Calculated properties

Q: What does r²SCAN with a full core hole give for an O atom (neighbours Ga at 1.85 Å (which has 4 O), Ga at 1.93 Å (5 O), In at 2.09 Å (4 O)) in am-InGaZnO₄ (quenched sample no. 7, free of defects, convolved with a 1 eV broadening function, energies calibrated on the observed peak of ZnO) (remark: such values missed their lab check; a learned potential made the glass)?
A: The O K-edge absorption onset at a cross section of 0.25 Mb is 532.08 eV, the centroid energy of the O K-edge absorption spectrum between 528 and 548 eV is 538.59 eV, the X-ray absorption peak energy Ep (O K edge, 1st of 2 peaks) is 534.7 eV and the O K-edge absorption peak energy (2nd of 2 peaks) is 546.8 eV.